Simulation summary

PBE0-D3(BJ)//ωB97X-D3(BJ) gives dissociative electron attachment to gas-phase PF₅ yielding F⁻ and PF₄ (remark: not checked against measurements) a reaction threshold energy from thermochemistry at 0 K of 2.14 eV. r²SCAN+rVV10 with HSE06 band edges gives a B interstitial (Bᵢ) in ordered InAs₀.₂₅P₀.₇₅ (P4̄3m, no. 215) (ordered alloy, elemental reference states for all atomic chemical potentials) (remark: a lower state may be missing; not checked against measurements) a defect formation energy with EF halfway between the VBM and CBM of 3.18 eV and a preferred defect charge q with the electron chemical potential at mid-gap of 1 e. scalar-relativistic MP2 gives an isolated pair of neutral Ar and Mo atoms (lowest electronic state found, relative to the separate atoms) (remark: not checked against measurements) an energy relative to the separated atoms at R = 2.4 Å of 0.811 eV, an energy relative to the separated atoms at R = 2.6 Å of 0.432 eV, an energy relative to the separated atoms at R = 2.8 Å of 0.233 eV, an energy relative to the separated atoms at R = 3 Å of 0.122 eV, an energy relative to the separated atoms at R = 3.25 Å of 0.047 eV and an energy relative to the separated atoms at R = 3.5 Å of 0.009 eV. transition-state theory with Eckart tunneling on r²SCAN-D4//ωB97X-D3(BJ) (ωB97X-V for some structures) gives the gas-phase reaction Ru(C6H6) + Si(OH)(NH2)3 → RuH(OSi(NH2)3)(C6H6) (second reactant: a molecular model of a silanol on nitride; surface modeled: silicon nitride) (remark: not checked against measurements; another of the model's groups binds in the highest saddle, which may lie too low; needs a change of spin, so may be far slower; overstated, as the saddle lies below the reactants) a log10 of the singlet-channel high-pressure limiting rate coefficient in cm³ molecule⁻¹ s⁻¹ at 100 °C of -9.5, a log10 of the singlet-channel high-pressure limiting rate coefficient in cm³ molecule⁻¹ s⁻¹ at 200 °C of -9.5, a log10 of the singlet-channel high-pressure limiting rate coefficient in cm³ molecule⁻¹ s⁻¹ at 300 °C of -9.5 and a log10 of the singlet-channel high-pressure limiting rate coefficient in cm³ molecule⁻¹ s⁻¹ at 400 °C of -9.5. HSE06-D3(BJ)//r²SCAN+rVV10 predicts that (cyclopentadienyl)tris(dimethylamido)hafnium adsorbed on a full inhibitor layer of butylphosphonic acid (bound by BuPO3H2 + OH* → PC4H10O3* + H2O; 3.4 per nm²), less one molecule per cell, on amorphous SiO₂ surface with an OH density of 4.1 nm⁻² (1.45 nm² supercell) (remark: not checked against measurements; one patch of a glass that a learned potential made; the slab has a lower form) has an energy change on adsorption of the intact molecule (negative if bound) of -1.09 eV. HSE06 ΔSCF on r²SCAN+rVV10 geometries gives a surface N atom (bonded to 2 H and Si, and to W of the adsorbate; level with the adsorbate-free surface's top heavy atom) beside intact adsorbed WF6 on amorphous Si3N4 with 4.3 NH2 and 4.3 NH per nm² (coverage 0.86 per nm²) (remark: its lab check passed, but had no case like this; one small patch, and a learned potential made the glass; the surface is metastable, as it has a lower form; partly dissociated, with a bond stretched by over 18%) a N 1s binding energy (referenced to the vacuum level of the adsorbate-free surface, calibrated to one measured line) of 403.70 eV and a ΔBE(N 1s) vs. the substrate peak of 2.63 eV. HSE06 gives F substituting for O next to a vacant Si site (FO–VSi) in sinoite (Si₂N₂O) (charge -2, spin 1/2, about C1 symmetry, nucleus: O with 2 Si at 1.61 to 1.63 Å, 2.78 Å from the atom with the most spin) a ¹⁷O A-tensor eigenvalue of smallest magnitude of 2.95 MHz, a ¹⁷O A-tensor eigenvalue of intermediate magnitude of 3.32 MHz, a ¹⁷O principal hyperfine coupling constant (largest in magnitude) of 3.72 MHz and a core-polarization contribution to the ¹⁷O isotropic hyperfine coupling constant of -0.02 MHz. RPBE//r²SCAN+rVV10 predicts that the etch step (*Ge)(*Si)(*SiH)SiF + HF(g) + H2O(g) → (*Ge)(*Si)SiF2 + *SiH2 + H2O(g) (HF breaking the Si-Si dimer bond, with H2O as the proton's relay; Ge in place of one of the site's Si neighbours) on Si(100)-(2×1):H with one H on each dimer atom (1.18 nm² surface cell) (remark: not checked against measurements) has an initial-state coadsorption energy E_coads for both molecules (negative values indicate binding) of -0.30 eV, a reaction energy ΔE = E(separated products) − E(separated reactants) of -0.97 eV, an energy of the adsorbed products relative to the separated reactants, before desorption of -0.90 eV and a product desorption energy of -0.07 eV. ωB97M-V//PBE0-D3(BJ) gives the gas-phase reaction WO2Cl2 + H2 → WO2HCl + HCl (remark: not checked against measurements) an enthalpy of activation at 298 K (one step, relative to separated reactants) of 147.4 kJ/mol, a ΔG^‡ at 298 K, 1 bar for one step, referenced to isolated reactants of 181 kJ/mol, a ΔG^‡ at 500 K, 1 bar for one step, referenced to isolated reactants of 205 kJ/mol and a ΔG^‡ at 700 K, 1 bar for one step, referenced to isolated reactants of 230 kJ/mol. DD-r²SCAN gives a vacant Hf site (VHf) in zircon-type HfSiO₄ (total magnetic moment 1 μB for q = +1 and 0 μB for q = 0) (remark: such values missed their lab check) a 0 K emission peak width (FWHM) for capture of a CBM electron by the +1 charge state of 0.65 eV. rev-vdW-DF2//r²SCAN+rVV10 predicts that the reaction In* + F* + Ga(NMe2)3(g) → In(NMe2)* + GaF(NMe2)2(g) at a top In atom (originally bonded to 6 F) on InF3(01-12) (1.17 nm² cell) (remark: not checked against measurements) has a ΔE_rxn for the ligand-uptake step of -0.51 eV. ωB97X-D3(BJ) predicts that gaseous CoCl(CO)2⁺ (quartet, cation of: dicarbonylchlorocobalt) has a vibrational zero-point energy of 0.439 eV, a smallest harmonic wavenumber of 49 cm⁻¹ and a harmonic wavenumber of the highest-frequency mode of 2357 cm⁻¹.